Calculated properties

[r2SCAN+rVV10] Pt₃Sn(111) on top of molybdenum diboride (011̄2): W_sep = 3.51 J/m², W_adh (upper limit 2 × metal surface energy) = 3.42 J/m², Young's contact angle = 0 °, interfacial distance = 1.77 Å
[r2SCAN+rVV10] Si₃Ge(112) [diamond structure (110)]/copper niobium selenide (110) junction: W_sep = 1.04 J/m², shortest nearest-neighbor distance across the interface = 2.29 Å, interface dipole = 0.82 eV
[r2SCAN+rVV10] diiron boride (001)/antimony telluride (0001) junction (remark: this method failed a lab check: work of separation): W_sep = 1.75 J/m²
[r2SCAN+rVV10] chromium(110) on top of titanium nitride (110): W_sep = 3.69 J/m², W_adh (upper limit 2 × metal surface energy) = 3.69 J/m², Young's contact angle = 80 °, interfacial distance = 1.91 Å